DFT results

Task: estimate the DFT (r2SCAN) result for KPdCrF$_6$ (F$\bar{4}$3m, #216).
Answer: calculated density 3.85 g cm⁻³, energy relative to competing phases 29 meV per atom and cohesive energy 4.06 eV/atom

Task: estimate the DFT (PBEsol) result for NaEuTiO$_4$ (Cmcm, #63).
Answer: f-electron excitation energy to the unoccupied bands in the Hubbard-I approximation 7.9 eV

Task: estimate the DFT (PBE) result for Lu$_3$O$_4$Br (P4/mmm, #123).
Answer: calculated E$_g$^dir 1.72 eV

Q: What does r²SCAN+U+rVV10 give for Cs$_2$NaCrF$_5$ (I4/mmm, #139)?
A: The calculated density is 4.47 g cm⁻³ and the energy relative to competing phases is 69 meV per atom.

Q: What does DFT (r2SCAN) give for TaCoAs (Pnma, #62)?
A: The atomic volume is 13.8 Å^3/atom.

Q: What does r²SCAN+rVV10 give for I$_3$Br (Pmm2, #25) (nonmagnetic calculation)?
A: The heat of formation is 0.02 eV/atom.

Task: estimate the BEEF-vdW result for Be$_2$VN$_3$ (Cmc2$_1$, #36) (compare: mixture).
Answer: E$_f$ (BEEF-vdW) -0.861 eV/atom, Bayesian error estimate for the energy of formation (BEEF-vdW) 0.255 eV/atom, ensemble error estimate for the energy with respect to the mixture of competing phases 96 meV per atom and share of ensemble functionals that energetically favor it over the mixture of competing phases 26 %

Task: estimate the DFT (r2SCAN) result for LiScU2O8 (C2/m).
Answer: net spin moment 0.00 μB/atom

Q: What does DFT (r2SCAN) give for LuAuBi (P6$_3$/mmc, #194)?
A: The net spin moment is 0.00 μB/atom.

Q: What does hybrid DFT (HSE06) give for HgAu$_2$S$_2$ (P4$_1$2$_1$2, #92)?
A: The calculated E$_g$^dir is 1.76 eV.

Q: What does DFT (r2SCAN) give for NaRuO3 (Pnna)?
A: The atomic volume is 11.7 Å^3/atom.

Q: What does r²SCAN+rVV10 give for orthorhombic CrVO4 (Cmcm)?
A: The heat of formation is -2.54 eV/atom.

Task: estimate the DFT (PBE) result for cubic perovskite CsCaBr$_3$ (Pm$\bar{3}$m, #221).
Answer: heat of formation -2.00 eV/atom

Task: estimate the r²SCAN+U result for KMn(CO3)2 (P-1).
Answer: net spin moment 0.00 μB/atom

Task: estimate the r²SCAN+rVV10 result for Cr3TeBr6Cl (P3m1).
Answer: atomic volume 26.0 Å^3/atom

Task: estimate the DFT (r2SCAN) result for FeScF$_6$ (Fm$\bar{3}$m, #225).
Answer: B$_0$ 106 GPa